According to harmonic transition-state theory on rev-vdW-DF2, the reaction AlI3* → AlI2* + I* on Al/Co-terminated CoAl(110) precovered with 3.3 CH2CHCH2 per nm² (0.91 nm² cell) (remark: this method missed its lab check on clean surfaces' barriers; the barrier may be too high, as the path starts above the reactants' lowest state; the saddle has no imaginary mode on a rigid slab; may be too fast, as any rise to the separated fragments isn't counted) has a log10 of the forward rate coefficient in s⁻¹ at 200 °C of -2.3, a log10 of the forward rate coefficient in s⁻¹ at 300 °C of 0.1, a log10 of the forward rate coefficient in s⁻¹ at 400 °C of 1.9 and a log10 of the reactive uptake coefficient at 300 °C, excluding site blocking by the layer of -0.5. According to HSE06 hybrid DFT, O vacancy with added Se near the amorphous Al2O3/amorphous InGaZnO4 interface (0.2 Å into the amorphous InGaZnO4 from interface 1) (remark: one site in one model; a metastable level; the glass itself may hold the carrier; includes a wider rearrangement of the stack; this method missed its lab check) has a thermodynamic charge-state transition energy (+1/0) measured from the valence band top of amorphous InGaZnO4 of 1.86 eV. At the r2SCAN meta-GGA level, an O atom (bonded to 1 In and 2 Ga; to 2 Ga and 1 Zn without the defect; 2.04 Å from the defect) at an O vacancy (charge +2; the missing O was bonded to 2 Ga and 2 Zn; nearest metals Ga at 2.1 Å, Zn at 2.2 Å, Zn at 2.3 Å, Ga at 2.4 Å and In at 3.4 Å) in a-InGaZnO4 (cooling rate 3 K/ps) (remark: such values missed their lab check; a learned potential made the glass; the sign means little, as η is near 1) shows a C_Q (e²qQ/h) of ¹⁷O of 3.91 MHz and an EFG asymmetry parameter η of 0.97. According to r2SCAN+rVV10, a single Cl atom adsorbed on monolayer WS2 has a d(ad–S), shortest, most stable site of 2.46 Å, a vertical distance above the outermost atom of the clean surface, at the minimum-energy site of 2.41 Å, a Bader charge in the most favourable adsorption site of -0.32 e and an absolute Hirshfeld spin moment of the adatom at its most stable site of 0.52 Bohr magnetons. At the binary-encounter-Bethe (BEB) theory on G0W0 levels//ωB97X-D3(BJ) level, gaseous AsMe2(NiPr2) (name: (diisopropylamino)dimethylarsine) (remark: not checked against measurements) shows an ionization rate constant K_iz for Maxwellian electrons at T_e = 2 eV of 1.1e-15 m³/s, an ionization rate constant K_iz for Maxwellian electrons at T_e = 3 eV of 7.5e-15 m³/s, an ionization rate constant K_iz for Maxwellian electrons at T_e = 5 eV of 4.5e-14 m³/s and an ionization rate constant K_iz for Maxwellian electrons at T_e = 10 eV of 2.3e-13 m³/s. According to PBE0-D3(BJ)//ωB97X-D3(BJ), the gas-phase protolysis RuF5 + (CH3)3CNH2 → Ru((CH3)3CNH)F4 + HF (remark: the same calculation in ωB97M-V missed its lab check on activation energies) has an enthalpic barrier on the quartet potential energy surface at 298 K with respect to infinitely separated reactants of -99.1 kJ mol⁻¹. At the RPBE on r2SCAN+rVV10 geometries level, a shorted capacitor of polar (Pca21) Hf0.5Zr0.5O2 (001) between Mo(110) electrodes (8 cation planes thick, ordered alloy, bcc Mo strained to fit the film, abrupt single-domain model, polarization counted from cubic fluorite, with Pt in place of the metal of the electrode's first plane at its top interface, polarized toward the top interface) (remark: not checked against measurements; an electrode reconstructed) shows a through-thickness electric field in the film (positive along P, negative against it) of 7.5 MV/cm. At the r2SCAN+rVV10 level, the etch step (*NH)SiF3 + HF(g) → *NH2 + SiF4(g) (HF breaking the last Si-N back bond) on (101) surface of α-cristobalite SiO2 with a single-silanol density of 4.9 nm⁻² (1.63 nm² cell) (remark: the reference surface relaxed to a lower form; the saddle covers only part of the step) shows a μ_⊥(TS) − μ_⊥(initial surface) per cell, positive toward the vacuum of -0.20 e Å.